## gaseous YBr2, name: yttrium dibromide
ωB97M-V//ωB97X-D3(BJ) results
Y 5s component of the MO hosting the attached electron after geometry relaxation of the anion: 68 %
Y 4d component of the MO hosting the attached electron after geometry relaxation of the anion: 25 %
portion of the geometry-optimised anion's extra-electron orbital falling outside the shells occupied in the free atoms: 7 %
RMS radius of the excess-electron orbital in the relaxed anion: 2.3 Å

## gaseous Y(NH2)3, name: triamidoyttrium
ωB97M-V//ωB97X-D3(BJ) results
Y 5s component of the MO hosting the attached electron after geometry relaxation of the anion: 42 %
Y 4d component of the MO hosting the attached electron after geometry relaxation of the anion: 15 %
portion of the geometry-optimised anion's extra-electron orbital falling outside the shells occupied in the free atoms: 39 %
RMS radius of the excess-electron orbital in the relaxed anion: 3.2 Å

## gaseous YCl3(OH2), name: aquatrichloroyttrium
ωB97M-V//ωB97X-D3(BJ) results
Y 5s component of the MO hosting the attached electron after geometry relaxation of the anion: 39 %
Y 4d component of the MO hosting the attached electron after geometry relaxation of the anion: 36 %
portion of the geometry-optimised anion's extra-electron orbital falling outside the shells occupied in the free atoms: 21 %
RMS radius of the excess-electron orbital in the relaxed anion: 2.2 Å